DFT results

Nb$_2$TiVO$_8$ (010) surface (Cmmm), 10.0-Å-thick slab
functional: r²SCAN+D3(BJ)-ATM
remark: doubtful: the cells may differ in a second way, such as a distortion that only some of them made, so their differences needn't come from the stated change
net moment: 0.19 μB per atom

CuSnBiSe$_3$ (P2$_1$/m)
functional: r²SCAN
hole mass (harmonic mean over directions): 0.322 m_e

CaMg$_5$Ga$_2$ (Immm)
functional: BEEF-vdW
density of states within about 0.2 eV of the Fermi level: 0.383 states/eV per atom

Y$_4$InS$_2$ (P2$_1$/m), $\mathrm{Sn_{In}}$ defect, 1 out of 4
functional: r²SCAN
density of states within about 0.4 eV of the Fermi level: 0.590 states/eV per atom

Rb$_2$Cd$_2$SSe$_2$ (110) surface (C2/m), 12.2-Å-thick slab
functional: HSE
surface energy: 0.28 J/m²

B-type yttrium oxide (001) surface, 14.0-Å-thick slab
functional: r²SCAN
ionization potential: 2.56 eV

YRh$_2$Bi$_2$ (Pmmn)
functional: WC
density of states within about 0.2 eV of the Fermi level: 0.603 states/eV per atom

Tl$_2$ReBr$_6$ (C2/m), 2D form, 1 ML
functional: HSEsol
remark: not the ground state
mean electron mass: 0.80 electron masses

cubic Ir₂AuTe₄ (Fd-3m, No. 227), neutral iridium vacancy defect, 56-atom cell, from the pure elements
functional: GGA-PBEsol
defect formation energy: 1.54 eV

LiCrBr4 (P2/m), sheet, 1 layer
functional: vdW-DF-C09
electron affinity: 5.25 eV

Ca$_4$O$_3$F$_2$ (C2/m)
functional: HSE
volume: 15.4 Å³ per atom

Ta2MnRu (P4/mmm), (110) surface, 8.7 Å film
functional: LDA (VWN)
net moment: 0.00 μB per atom

germanium phosphide (P$\bar{3}$m1), 2D form, 1 ML
functional: r²SCAN+D3(BJ)
electron affinity: 4.42 eV

Y$_6$BiP$_2$Te$_3$ (P$\bar{1}$), $\mathrm{Gd_{Y}}$ defect (next to 1 Bi, 2 P and 3 Te), 1 out of 18
functional: GGA-PBEsol
lattice constant a: 4.157 Å
lattice constant b: 8.522 Å
lattice constant c: 9.466 Å
mean distance from the doped site to its 6 nearest neighbours: 3.024 Å
change in volume per atom: 0.161 %

niobium nitride (110) surface (I4$_1$md), 6.1-Å-thick slab
functional: DFT-LDA
ionization potential: 3.28 eV

PdTe$_5$ (100) surface (P2/m), 5.1-Å-thick slab
functional: HSE
remark: doubtful: it includes the strain energy of another functional's geometry
surface energy: 0.32 J/m²

ordered PbSnSe$_{0.75}$Te$_{1.25}$ (Cm), $\mathrm{Tl_{Pb}}$ defect (site 2 of 3), with 12.5% thallium
functional: r²SCAN
lattice constant a: 15.39 Å
lattice constant b: 8.940 Å
lattice constant c: 7.797 Å
mean distance from the doped site to its 6 nearest neighbours: 3.281 Å
change in volume per atom: -0.788 %

ZrInTe (100) surface (I4/mmm), 4.0-Å-thick slab
functional: GAM
remark: doubtful: it includes the strain energy of another functional's geometry
surface energy: 0.65 J/m²

TaPd5Zn4 (P4/mmm)
functional: PET-MAD-S 1.6 (machine-learned potential)
bulk modulus: 142 GPa

Zr2Ta3C5 (I4/mmm), neutral Ta vacancy (site 1 of 2), 50-atom cell, from the pure elements
functional: r²SCAN
defect formation energy: 4.59 eV

AuAgIn (I4mm)
functional: GGA-PBEsol
remark: doubtful
mean Fermi velocity: 11.23 10⁵ m/s

SiSSe (P2$_1$/c), 2D form, 1 ML
functional: DFT-LDA
ionization potential: 6.17 eV

Ca$_2$ZrSnP$_4$ (P2/m)
functional: GGA-PBEsol
density of states within about 0.4 eV of the Fermi level: 0.299 states/eV per atom

InGa4P3As2 (Imm2)
functional: GGA-PBEsol
mean electron mass: 0.06 electron masses